First-principles data

With HSE03, we obtain for a film with its surfaces parallel to the (100) planes of Bi2Nb4Si (thickness: approx. 10 Å, indexing: ordered cell, substitution: V for outermost Nb) a theoretical band gap of 0.0 eV. With r2SCAN meta-GGA, we obtain for a Li-on-Ag substitution (LiAg) (site 4 of 4) in Ag5Al3Sr2 [C222, no. 21] (1 of 15 replaced) a density of states within about 0.4 eV of the Fermi level of 0.323 states/eV per atom. With GGA-PBEsol, we obtain for Ga2GeO5 [Cmcm, no. 63] a formation energy of -1.9 eV/atom. With DFT-LDA, we obtain for the (110) facet of MoNi2Zn [P4/mmm, no. 123] (t_film = 5.6 Å) a work function of 4.8 eV. Calculations on the (11-20) facet of AuInPd2Sn2 [P-3m1, no. 164] (t_film = 9.1 Å) with GGA-PBEsol yield a density of states within about 0.2 eV of the Fermi level of 0.488 states/eV per atom. Calculations on Y substituting for Am in a sheet of AmOBr (25% Y) with GGA-PBEsol (remark: doubtful) yield a density of states within about 0.4 eV of the Fermi level of 1.291 states/eV per atom and a spin polarisation near the Fermi level of 100 %. Calculations on Ca3FeN3 [Cmcm, no. 63] with r2SCAN meta-GGA yield a volume of 15 Å³/atom. Calculations on TaTe8Zr3 [R-3m, no. 166] with HSE06+D3(BJ) yield a density of states within about 0.4 eV of the Fermi level of 0.333 states/eV per atom.